* glassy InGaZnO4, Ga atom (bonded to 4 O at 1.81 to 1.87 Å) (the lower in coupling of 2 such), quenched structure 4, no defects: HSE06 on r²SCAN geometries (remark: such values missed their lab check; a learned potential made the glass) quadrupole interaction constant C_Q of the ⁷¹Ga nucleus -12.8 MHz
* amorphous Ga2O3, Ga atom (bonded to 4 O and 1 H; to 5 O without the defect; 1.78 Å from the defect) at an O vacancy holding two H (charge +2; as one H on metal and a hydroxyl; the missing O was bonded to 3 Ga; nearest metals Ga at 1.8 Å, Ga at 1.8 Å, Ga at 2.6 Å, Ga at 3.1 Å and Ga at 3.5 Å): DFT (r2SCAN) (remark: such values missed their lab check; a learned potential made the glass) quadrupole interaction constant C_Q of the ⁷¹Ga nucleus -11.8 MHz, quadrupole asymmetry parameter η 0.08
* amorphous In-Ga-O with In:Ga = 1:5, Ga atom (bonded to 4 O; 2.52 Å from the defect) at interstitial H (charge -1; as a hydroxyl; nearest metals Ga at 2.5 Å, Ga at 2.5 Å, Ga at 2.7 Å, Ga at 3.0 Å and Ga at 3.1 Å): DFT (r2SCAN) (remark: such values missed their lab check; a learned potential made the glass; metals trap two of the electrons, and in HSE06 such forms are almost never as stable as charge +1; includes a lasting rearrangement of the glass) quadrupole interaction constant C_Q of the ⁷¹Ga nucleus -12.9 MHz, quadrupole asymmetry parameter η 0.89